Nb diffusion along the Σ17 (530)[001] symmetric tilt grain boundary in bcc Mo
functional: r²SCAN
remark: this method missed its lab check
vacancy-mediated migration barrier of substitutional Nb on Mo sites along [001], as an Nb–vacancy pair: 2.04 eV
vacancy-mediated migration barrier of substitutional Nb on Mo sites along [3-50], as an Nb–vacancy pair: 2.04 eV
energy barrier for Nb interstitial or interstitialcy migration along [001]: 1.52 eV